Calculated properties

1. monoclinic Al2In4N5P (space group Cm), +3.6% biaxial (001) strain at constant perpendicular cell length: DFT-PBEsol DOS near EF (about ±0.4 eV) 0.062 states/eV per atom, E(ε) − E(0) 33.67 meV per atom, mean biaxial stress (tension positive) 9.407 GPa
2. rhombohedral BrCsF6 (space group R-3): SevenNet-l3i5 (machine-learned potential) softest optical mode frequency at q = 0 (negative if unstable) 45.95 cm^-1